Calculated properties

We ran r²SCAN on a (100)-oriented Pd3Te2 surface in Cmcm and found that its work function is 4.7 eV.
We ran r²SCAN on a (110)-oriented TiTaC2 surface in P4/mmm and found that its work function is 3.8 eV.
When a (011)-oriented TbAl4 surface in Imma is calculated with r²SCAN, the work function is 4.3 eV.
We ran r²SCAN on a (11-2)-oriented NbWO5 surface in C2/c and found that its work function is 4.9 eV.
We ran r2SCAN+rVV10 on a (130)-oriented TaV2C surface in Cmcm and found that its work function is 4.6 eV.
We ran r²SCAN on a (11-20)-oriented Lu2In surface in P63/mmc and found that its work function is 3.5 eV.
We ran r²SCAN on the (001) surface of Tb2Ir2Ga in C2/c and found that its work function is 3.2 eV.
When a (201)-oriented Mg2Pd5Te surface in Pbam is calculated with r²SCAN, the work function is 4.4 eV.
We ran r²SCAN on a (132)-oriented Ti5NbC3 surface in C2/m and found that its work function is 3.9 eV.
We ran r²SCAN on a (021)-oriented ZrSi2-type LuGe2 surface and found that its work function is 4.5 eV.
We ran r²SCAN on the (11-20) surface of LaNi2Ga3 in P6/mmm (no spin) and found that its work function is 4.0 eV.
We ran r²SCAN on a (331)-oriented ScNbRu2 surface in Fm-3m and found that its work function is 3.9 eV.
We ran r²SCAN on a (112)-oriented Zr6ZnGa surface in P4/mmm and found that its work function is 4.0 eV.
We ran r²SCAN on a (010)-oriented Lu2Ir5B4 surface in Fmmm and found that its work function is 3.8 eV.
We ran r²SCAN on a (201)-oriented ordered Hf0.5Ti0.5N surface in C2/m and found that its work function is 3.2 eV.
When a (112)-oriented HoNiGa2 surface in Cmcm (spin-paired calculation) is calculated with r²SCAN, the work function is 4.0 eV.